HSE06 on r²SCAN geometries gives oxygen on the antimony sublattice at the Al-core 90° Shockley partial dislocation in aluminum antimonide (F-43m, no. 216) (Burgers vector 1/6⟨112⟩, line along ⟨110⟩, glide plane (111), core structure: glide set, with the double-period reconstruction, one defect per 17.5 Å of line) (remark: the same calculation in r2SCAN missed its lab check in Si; the core shifts or is rebuilt, so it depends on the defects' spacing; includes the potential of a charged line, which depends on the cell) a dislocation binding energy with the Fermi level at the middle of the band gap, positive if attractive, defect charge -1 in the bulk and +1 at the dislocation core of 1.04 eV, a defect–dislocation interaction energy at defect charge q = +1, with attraction counted as positive of 1.36 eV and a defect–dislocation interaction energy at defect charge q = -1, with attraction counted as positive of 0.97 eV.

r²SCAN+rVV10 predicts that a single NO molecule on freestanding graphene with a pore formed by removing one six-carbon ring and substituting O for the 6 edge atoms (in its physisorption well on the way out) has a perpendicular distance d of the centre of mass from the sheet's central plane of 1.90 angstrom, a lateral offset d∥ of the centre of mass relative to the defect centre of 0.01 angstrom, an angle between the line from the molecule's N to its O and the normal that points away from the sheet of 179 degrees, a molecular Bader charge of -0.01 e, a minimum molecule-to-sheet O–O distance of 3.11 angstrom and a molecular N-O bond length of 1.158 angstrom.

HSE06 ΔSCF on r²SCAN+rVV10 geometries predicts that an F atom (in F3S, which has no bond to the surface; bonded to S; F-S 1.58 Å; one of 2 alike) of reacted SF6 (split into F3S (with no bond to the surface), 2 × F (on In) and F (on P)) on clean InP(110) slab (areal coverage of 0.68 per square nanometer) (remark: its lab check passed, but had no case like this; other products may be lower; less sure, as electrons probably drifted into a level that the hole pulls down) has a F 1s BE (vs. E_vac of the adsorbate-free surface, one-point calibration to experiment) of 692.92 eV.

HSE06 on r²SCAN geometries gives an O atom (bonded to 1 In and 3 Zn; 2.72 Å from the defect) at interstitial H (charge +1; as a hydroxyl; nearest metals Zn at 2.4 Å, Zn at 2.4 Å, Zn at 2.5 Å, Zn at 2.6 Å and In at 2.6 Å) in amorphous indium zinc oxide with an atomic In:Zn ratio of 1:2 (remark: such values missed their lab check; a learned potential made the glass) a NQCC C_Q for ¹⁷O of -1.90 MHz.

TASK gives the oxygen vacancy with an added nitrogen atom near the interface of Al2O3 deposited on GaN(0001) (1.1 Å deep in a-Al2O3 on N-face GaN (000-1), interface 2) (remark: one site in one model; shallow levels aren't counted) a lowest-energy charge state with the Fermi level at the GaN valence band edge of 0.00 e and a stable charge state for the Fermi level at the GaN conduction band minimum of -1 e.

r²SCAN on HSE06 geometries gives a defect pair of a Be dopant on a B site and a Be dopant on a B site in zinc blende boron nitride (charge -1, spin 1/2, about C2v symmetry, nucleus: N with 4 B at 1.55 to 1.57 Å, 2.47 Å from the atom with the most spin, mean of 4 alike) (remark: in a test radical the isotropic part was over 25% off the all-electron value) an isotropic part of the nitrogen-14 hyperfine tensor of 2.53 MHz and a nitrogen-14 anisotropic hyperfine parameter (A∥ − a)/2 of 1.84 MHz.

transition-state theory on RPBE with PBEsol's prefactor predicts that an isolated Ag adatom at the A-type step (square microfacet) of Ti(0001) (remark: the same calculation in r2SCAN+rVV10 missed its lab check on barriers; only a scale, as the barrier is under 3 kT) has an adatom jump rate per path on the terrace at 25 °C of 2.4e+11 s⁻¹, an adatom jump rate per path on the terrace at 100 °C of 3.5e+11 s⁻¹, an adatom jump rate per path on the terrace at 250 °C of 5.4e+11 s⁻¹ and an adatom jump rate per path on the terrace at 400 °C of 6.8e+11 s⁻¹.

r²SCAN gives Bi on Si's site at the 90° Shockley partial in Si (Fd-3m) (Burgers vector 1/6⟨112⟩, line along ⟨110⟩, glide plane (111), core structure: glide set, with the single-period reconstruction, one defect per 15.4 Å of line) a nearest-neighbor distance of Bi in bulk, q = +1 of 2.62 angstrom and a Löwdin atomic charge on Bi in the bulk (q = +1) of 0.31 e.